Simulation summary

Crystal; Symmetry; System; Functional; Minimum Ru–Ru nearest-neighbor distance [Å]; Minimum Ru–N nearest-neighbor distance [Å]; Minimum Ru–Ta nearest-neighbor distance [Å]; Minimum N–N nearest-neighbor distance [Å]; Minimum N–Ta nearest-neighbor distance [Å]; Minimum Ta–Ta nearest-neighbor distance [Å]
Ta2N; P-3m1, #164; random substitution of tantalum by ruthenium, 12.1 per 100 lattice sites, or 18% of the Ta sites; DFT (PBEsol); 2.64; 2.01; 2.42; 2.80; 1.97; 2.83